First-principles data

With PBE0-D3(BJ)//ωB97X-D3(BJ), we obtain for the gas-phase ligand exchange Si(CH3)3(N(CH3)2) + SiCl(CH3)3 → SiCl(CH3)2(N(CH3)2) + Si(CH3)4 (remark: not checked against measurements) a TS enthalpy at 298 K relative to separated reactants (singlet pathway, step 1 of 2) of 206.6 kJ/mol. Calculations on the addition MoO2(acac)2(g) + HCHO(g) → Mo(HCOO)(acac)2(OH)(g) (acac: acetylacetonate) with ωB97M-V//ωB97X-D3(BJ) (remark: not checked against measurements) yield an enthalpy of the transition state at 298 K relative to the separated reactants for step 1 of 2 on the triplet pathway of 221.3 kJ/mol.